r2SCAN+DMFT at 600 K with no U on the anions and a fixed double counting run on Zn6Mn5Ge3N14 (P3), double counting: fixed, bands: r2scan, kelvin: 600, wavelength: 5000 finished: solar absorptance of a flat surface by DMFT = 66 %